Simulation summary

| Compound | Symmetry | Functional | Result |
|---|---|---|---|
| SrTeO4 (strontium tellurate) | Pbcn, No. 60 | r2SCAN shifted to the HSE06 gap | refractive index na at 589 nm 1.77; index of refraction along b at a wavelength of 589 nm 1.82; RI at 589 nm (along c) 1.80 |
| K3Sn2Br7 | I4/mmm, No. 139 | r2SCAN+rVV10 | V/N 38.2 Å³/atom |
| Li2TlPdBr6 | P-1, No. 2 | r2SCAN+rVV10 | energy above hull (E_hull) 61 meV/atom; cohesive energy (E_coh) 2.88 eV/atom; calculated density 4.71 g/cm³; DFT+SOC formation energy -0.968 eV/atom |
| Ca2ScNbO6 | C2/m | r²SCAN | modulus of the scandium nuclear quadrupole coupling e²Qq/h 6.91 MHz; position of the highest-frequency peak in the scandium NQR spectrum 1.44 MHz; electric field gradient Vzz at Nb -2.09 ×10²¹ V/m²; η of the EFG at Nb 0.59; modulus of the niobium nuclear quadrupole coupling e²Qq/h 16.1 MHz; position of the highest-frequency peak in the niobium NQR spectrum 2.61 MHz |
| cryolite-type sodium hexafluorogallate | - | r²SCAN | elastic stiffness C46 -2.3 GPa |
| SrGa4Te7 | Pmn21, No. 31 | r2SCAN+rVV10 | DOS effective mass md* of the conduction band 1.3 m₀; electron effective density of states (Nc) at room temperature 3.8e+19 per cm³; energy separation to the next conduction band 0.16 eV; effective hole mass 0.83 m₀; effective hole mass for density of states calculations 1.7 m₀; effective valence band density of states (300 K) 5.6e+19 per cm³ |
| Cu2Au2Sn | P4/mbm, No. 127 | r²SCAN | bulk resistivity times mean free path along the axis where the product is largest 12.0 ×10⁻¹⁶ Ω m² |
| Y3AuAl3Sn2 | P-62m | r²SCAN | bare conduction-electron plasma energy Ep 3.53 eV; minimum unscreened plasma energy over polarizations 2.85 eV; lowest plasmon energy 14.22 eV; percentage of solar radiation absorbed by an opaque slab 45 %; light transmittance τv of a 10 nm layer 20 %; spectral width of the hyperbolic regime 0.00 eV |
| WNiRh2 | Pmmn, No. 59 | r²SCAN | Fermi-level density of states 0.68 per eV per atom |
| Ag4Br2Cl2F | C2/m, No. 12 | r2SCAN+rVV10 | Br atomic magnetic moment μ(Br) 0.12 μ_B; Cl atomic magnetic moment μ(Cl) 0.09 μ_B |
| Mg2Pt3O8 | R-3m, No. 166 | r2SCAN shifted to the HSE06 gap | real part of the refractive index at 589 nm with the electric field perpendicular to c 2.41; RI at 589 nm (along c) 2.28 |
| RbKHfO3 | C2/c, No. 15 | r²SCAN | Hf–O nearest-neighbor distance 1.92 Å; K–O nearest-neighbor distance 2.60 Å; Rb–O nearest-neighbor distance 2.98 Å |
| Li4NiRuO6 | C2, No. 5 | r2SCAN+U | energy above hull (E_hull) 1 meV/atom; calculated density 4.54 g/cm³ |
| Zr3Co2In2 | Cmmm | r²SCAN | plasma energy ħω_p 2.65 eV; Fermi velocity vF (rms) 3.58 ×10⁵ m/s; ρλ 27.8 ×10⁻¹⁶ Ω m²; lowest Drude plasma frequency 1.53 eV; highest plasma frequency ωp in any direction 3.17 eV; ρλ product along the best axis 21.5 ×10⁻¹⁶ Ω m² |
| La2IrZn | Amm2, No. 38 | r²SCAN | spectral reflectance R(λ) at 450 nm 48 %; spectral reflectance R(λ) at 550 nm 51 %; spectral reflectance R(λ) at 633 nm 51 %; spectral reflectance R(λ) at 650 nm 51 % |
| BaLaIrO6 | P312, No. 149 | r²SCAN | magnetic moment 0.22 μB/atom |